DFT results

Crystal; System; Theory; Remark; Result
gaseous hfac; name: the neutral radical of the hexafluoroacetylacetonato ligand; B2GP-PLYP-D3(BJ)//ωB97X-D3(BJ); "not checked against measurements; the ion is at best metastable"; adiabatic ionization potential with rearrangement of the cation 9.96 eV
gaseous RuBr2(CO)2; name: dibromodicarbonylruthenium; ωB97M-V//ωB97X-D3(BJ); "not checked against measurements; a ground state's spin is unsure"; first adiabatic ionization energy 9.07 eV
gaseous MnMe(CO)3; name: tricarbonyl(methyl)manganese; ωB97M-V//ωB97X-D3(BJ); "not checked against measurements; far from the other functionals; a ground state's spin is unsure"; first adiabatic ionization energy 6.37 eV
gaseous BF2(NH2); name: aminodifluoroborane; B2GP-PLYP-D3(BJ)//ωB97X-D3(BJ); not checked against measurements; first adiabatic ionization energy 10.91 eV
gaseous InCl2(NHtBu); name: (tert-butylamido)dichloroindium; B2GP-PLYP-D3(BJ)//ωB97X-D3(BJ); "not checked against measurements; the ion is at best metastable"; first adiabatic ionization energy 8.36 eV
gaseous GaEt3; name: triethylgallium (TEGa); r2SCAN-D4//ωB97X-D3(BJ); not checked against measurements; first adiabatic ionization energy 7.67 eV
gaseous RuCp2; name: bis(cyclopentadienyl)ruthenium; PBE0-D3(BJ)//ωB97X-D3(BJ); not checked against measurements; first adiabatic ionization energy 7.13 eV
gaseous PtI3; name: platinum triiodide; B2GP-PLYP-D3(BJ)//ωB97X-D3(BJ); "not checked against measurements; a ground state's spin is unsure"; adiabatic ionization potential with rearrangement of the cation 8.81 eV
gaseous GaH(NH2)2; name: diamidohydridogallium; ωB97M-V//ωB97X-D3(BJ); not checked against measurements; first adiabatic ionization energy 8.92 eV
gaseous CuCl(PF3); name: chloro(trifluorophosphine)copper; PBE0-D3(BJ)//ωB97X-D3(BJ); "not checked against measurements; the double hybrid and the other functionals disagree"; first adiabatic ionization energy 9.76 eV
gaseous C3F3; name: trifluoropropargyl radical; PBE0-D3(BJ)//ωB97X-D3(BJ); -; first adiabatic ionization energy 8.17 eV
gaseous ScCl(NCO); name: chloro(isocyanato)scandium; ωB97M-V//ωB97X-D3(BJ); not checked against measurements; first adiabatic ionization energy 6.90 eV
gaseous BMeF; name: fluoro(methyl)boron; r2SCAN-D4//ωB97X-D3(BJ); -; first adiabatic ionization energy 7.04 eV
gaseous MoCp(NH2)2; name: diamido(cyclopentadienyl)molybdenum; B2GP-PLYP-D3(BJ)//ωB97X-D3(BJ); "not checked against measurements; a ground state's spin is unsure"; "first adiabatic ionization energy 5.79 eV; vertical electron affinity 0.30 eV; AEA 0.48 eV; VDE (anion) 0.50 eV"
gaseous PtO(OH); name: hydroxooxoplatinum; B2GP-PLYP-D3(BJ)//ωB97X-D3(BJ); "not checked against measurements; the double hybrid and the other functionals disagree; spin-contaminated"; first adiabatic ionization energy 9.05 eV
gaseous Si5H12; name: neopentasilane; r2SCAN-D4//ωB97X-D3(BJ); -; first adiabatic ionization energy 8.66 eV
gaseous WCl5(NEtMe); name: pentachloro(ethylmethylamido)tungsten; B2GP-PLYP-D3(BJ)//ωB97X-D3(BJ); "not checked against measurements; the ion is at best metastable"; first adiabatic ionization energy 8.75 eV
gaseous Ti(allyl)Cl2; name: (allyl)dichlorotitanium; ωB97M-V//ωB97X-D3(BJ); not checked against measurements; first adiabatic ionization energy 7.72 eV
gaseous TiCl2Br; name: bromodichlorotitanium; ωB97M-V//ωB97X-D3(BJ); "not checked against measurements; unsure, as CCSD(T) disagrees"; first adiabatic ionization energy 9.09 eV
gaseous OSFO2; -; ωB97M-V//ωB97X-D3(BJ); not checked against measurements; first adiabatic ionization energy 12.66 eV
gaseous C3F8; name: octafluoropropane; ωB97M-V//ωB97X-D3(BJ); -; first adiabatic ionization energy 12.19 eV
gaseous CF3CFCF2OCFCF2; -; ωB97M-V//ωB97X-D3(BJ); "not checked against measurements; a ground state's spin is unsure"; adiabatic ionization potential with rearrangement of the cation 9.00 eV
gaseous RhBr3; name: rhodium tribromide; CCSD(T)//ωB97X-D3(BJ); "not checked against measurements; a ground state's spin is unsure; the ion may have a lower form"; first adiabatic ionization energy 9.41 eV
gaseous AlHF; name: fluorohydridoaluminium; r2SCAN-D4//ωB97X-D3(BJ); -; first adiabatic ionization energy 7.91 eV